Simulation summary

Pt$_2$TiS$_6$ (space group P$\bar{3}$m1, trigonal) by r2SCAN+rVV10 -> formation energy -0.80 eV atom⁻¹
indium(I) chloride (space group I$\bar{4}$2m, tetragonal) by HSE06 -> computed energy band gap 1.89 eV